Calculated properties

| formula | space group | case | functional | remark | result |
|---|---|---|---|---|---|
| interstitial H in amorphous In-Ga oxide (In:Ga = 1:5) | - | 180-atom sample no. 2, Fermi level at the conduction band minimum, against ½H2 | HSE06 (relaxed in HSE06) | a learned potential made the glass; the activation energy is too high, to judge by measurements | lowest formation energy plus long-range migration barrier (charge +1) 0.91 eV |
| non-crystalline In–Ga–Zn oxide with [In]:[Ga]:[Zn] = 3:1:2 | - | O atom (bonded to 1 In, 1 Ga and 1 Zn; 3.79 Å from the defect) at interstitial H (charge -1; as a hydroxyl; nearest metals Zn at 2.3 Å, Zn at 2.5 Å, In at 2.8 Å, In at 2.8 Å and Zn at 2.9 Å) | r²SCAN | such values missed their lab check; a learned potential made the glass; it may ionize in a larger cell; metals trap two of the electrons, and in HSE06 such forms are almost never as stable as charge +1 | quadrupole coupling C_Q of ¹⁷O -4.92 MHz; field-gradient asymmetry η 0.86 |
| surface reaction Mo(CH3)F5(ads) + H(ads) → MoF5(ads) + CH4(ads) on Mo(111) | - | - | RPBE//rev-vdW-DF2 | a much lower path may exist; further bonds break past the saddle | activation barrier from the separately adsorbed reactants 1.09 eV |
| W substituting for one Ti atom 2.8 Å beneath the Si/Ti-terminated (131) surface of C54 TiSi2 | - | lattice parameters a < b < c | BEEF-vdW on rescaled rev-vdW-DF2 geometries | the same calculation in rev-vdW-DF2 missed its lab check on pure metals | substitution energy (W taken from solid W, Ti returned to solid Ti) 0.59 eV; segregation energy (from the like site 4.6 Å deep, negative if this site is favored) 0.05 eV |
| oxygen vacancy occupied by one hydrogen atom in amorphous InGaZnO4 (quench rate 270 K/ps) | - | mean over 4 sites with 1 In + 1 Ga + 2 Zn around the site, Fermi level at the conduction band minimum, against ½O2 and ½H2 | HSE | a learned potential made the glass; not checked against measurements | formation energy (charge +1) 3.50 eV |
| gaseous Ru(CO)(CNMe) | - | name: carbonyl(methyl isocyanide)ruthenium | ωB97M-V//ωB97X-D3(BJ) | not checked against measurements; unsure, as CCSD(T) disagrees; spin-contaminated; lacks the spin-orbit correction | anion vertical detachment energy 1.37 eV |
| zinc blende cadmium sulfide | - | Cr_Cd | DD-RSH-CAM | - | distance from the Cr atom to its nearest neighbour, S (charge +1) 2.35 Å; displacement of the Cr atom from the lattice site (charge +1) 0.09 Å; distance from the Cr atom to its nearest neighbour, S (charge 0) 2.45 Å; displacement of the Cr atom from the lattice site (charge 0) 0.04 Å |
| K single atom + V_S(top) in free-standing 1T-ZrS2 monolayer | - | adsorption from the upper side, relaxed | r²SCAN+rVV10 | - | Bader charge of K 0.90 e; shortest K-S distance 3.16 Å; shortest K-Zr distance 4.11 Å |
| MgCl2(10-14) | - | reaction Mg(Me2amd)2* → Mg vacancy + Mg(Me2amd)2(g) (Me2amd = N,N'-dimethylacetamidinate) at a top Mg atom (originally bonded to 5 Cl), surface area of 1.56 nm² per cell | ωB97M-V//r²SCAN+rVV10 | not checked against measurements | desorption energy of the etch product 3.29 eV |
| otherwise clean GaN(11-20) surface | - | reaction H* + H* → H2(g) (recombinative desorption) at two bonded surface atoms (Ga-H and N-H), A = 1.14 nm² per surface cell | rev-vdW-DF2//r²SCAN+rVV10 | not checked against measurements | reaction energy (to the separated products) 1.07 eV; reaction energy (to the adsorbed products, before desorption) 0.99 eV; desorption energy of the gaseous product 0.09 eV |
| dissociation of gaseous VI4⁺ into VI3 and I⁺ | - | - | ωB97M-V//ωB97X-D3(BJ) | not checked against measurements; unsure, as CCSD(T) disagrees; includes a large, rough spin-orbit shift; the double hybrid and the other functionals disagree | dissociation energy at 0 K 3.14 eV |
| wurtzite GaN with Mg on 16.7% of the cation sites and Hf on 16.7% of the cation sites | - | stress-free, one quasi-random Ga32Mg8Hf8N48 cell, lowest unconstrained path found for polarization reversal in 48 formula units | GGA-PBEsol | not checked against measurements | switching barrier 82.4 meV per formula unit |
| Au2Be | I4/mmm | orientation-averaged, single crystal, diffuse surface scattering (p = 0) | r²SCAN+SOC + a Boltzmann size-effect model | not checked against measurements; its bulk resistivity comes from a calculation that missed its lab check | thin-film resistivity at 295 K (5 nm thick) 18.4 μΩ cm; thin-film resistivity at 295 K (10 nm thick) 14.1 μΩ cm; thin-film resistivity at 295 K (20 nm thick) 11.8 μΩ cm; thin-film resistivity at 295 K (50 nm thick) 10.5 μΩ cm |
| MoP (molybdenum phosphide) | P-6m2 | suspended (0001)-oriented film, 0.8 nm in thickness,, 5-atomic-layer slab, Mo termination on both surfaces, ordered N overlayer adsorbed on the upper one at a coverage of 5.5 atoms/nm², 300 K, current ∥ [1-100] | PBEsol on rescaled r²SCAN geometries | not checked against measurements | ballistic conductance per width 4.93 G₀/nm; ballistic conductance per cross-sectional area 0.484 ×10¹⁵ S/m²; ratio to the bulk's ballistic conductance per area 0.780; ratio to the bulk's conductivity (at the same constant relaxation time) 0.289 |
| *Ni(CH2CHCH2) → *Ni(CH2CHCH) + *H on the Ni/Si-terminated NiSi(111) facet | - | - | rev-vdW-DF2 | this method missed its lab check; the barrier may be too low, as DFT didn't follow the whole path | activation barrier from the adsorbed reactant 1.23 eV |
| amorphous SiO2 with 4.1 OH/nm² | - | reaction OH* + nPrCOOH → C4H7O2* + H2O (nPrCOOH = butanoic acid), A = 1.45 nm² per cell | r²SCAN+rVV10 | one patch of a glass that a learned potential made; the slab has a lower form | H-O distance at the transition state (a bond that the reaction forms) 1.24 Å; Si-O distance at the transition state (a bond that the reaction forms) 1.83 Å; O-H distance at the transition state (a bond that the reaction breaks) 1.15 Å; Si-O distance at the transition state (a bond that the reaction breaks) 1.78 Å; lower bound on the transition state's imaginary frequency 165 cm-1; zero-point correction to the transition-state energy (relative to the separated reactants) -0.03 eV |
| AlSb (aluminum antimonide) | F-43m | slip by 1/2[1-10] on the (111) plane, shuffle-set slip, 2×10²⁰ conduction electrons per cubic centimeter | LDA on r²SCAN geometries | not checked against measurements | unstable stacking fault energy (also relaxed sideways) 703 mJ/m² |
| Ru(0001) with a quarter monolayer of atomic oxygen adsorbed at hcp hollows in a (2×2) arrangement | - | N atom (bonded to 2 C and Si, and to Ru of the surface) of intact adsorbed SiH3(NMe2), adsorbate coverage of 0.99 per nm² | RPBE ΔSCF on r²SCAN+rVV10 geometries | its lab check passed, but had no case like this; at best metastable, as a reacted form is lower | core-level N 1s binding energy (from the Fermi level, calibrated to one measured line) 399.12 eV |
| hydrogen-occupied oxygen vacancy (one H) in a-In-Ga-Zn-O, metal atomic ratio In:Ga:Zn = 2:1:1 | - | charge state -1, H–Zn bonds 1.66 and 1.77 Å, H–In bond 2.31 Å, shortest H–O distance 2.69 Å | r²SCAN | a learned potential made the glass; this method's wavenumbers just missed their lab check | highest harmonic wavenumber of H 1433 cm-1; Bader charge of H -0.46 e |
| an isolated pair of neutral He and Pt atoms | - | lowest electronic state found, relative to the separate atoms | scalar-relativistic CCSD(T) | not checked against measurements; lacks spin-orbit coupling, which matters here | interaction energy (1.2 Å apart) 4.783 eV; interaction energy (1.3 Å apart) 2.567 eV; interaction energy (1.4 Å apart) 1.356 eV; interaction energy (1.5 Å apart) 0.725 eV; interaction energy (1.6 Å apart) 0.422 eV; interaction energy (1.8 Å apart) 0.265 eV |
| amorphous In-Ga oxide (In:Ga = 2:1) | - | O atom (bonded to 4 In at 2.07 to 2.18 Å), defect-free, quenched sample 1 | r²SCAN | such values missed their lab check; a learned potential made the glass | quadrupole coupling C_Q of ¹⁷O -2.42 MHz; field-gradient asymmetry η 0.20 |
| gas-phase dissociative electron attachment e⁻ + BMe(OH)2 → BMe(OH) + OH⁻ | - | - | CCSD(T)//ωB97X-D3(BJ) | not checked against measurements | thermochemical threshold energy at 0 K 4.54 eV |
| O/Pt(111) with 3.7 O atoms nm⁻² adsorbed on the originally clean surface | - | reaction 1/2 O2(g) → O(surface), surface area of 0.80 nm² per cell | rev-vdW-DF2//r²SCAN+rVV10 | r2SCAN+rVV10 missed its lab check; r2SCAN+rVV10's magnetism here may be an artefact | mean reaction energy (from zero up to this coverage) -1.28 eV; mean reaction energy (from 1.2 per nm² up to this coverage) -1.27 eV |
| BaBi3 | Pm-3m | crystal structure from r2SCAN | r²SCAN | without dispersion, so weakly bound layers or chains may lie too far apart; the lattice has imaginary phonons at 295 K in one or more functionals | mean Fermi velocity 10.4 ×10⁵ m/s |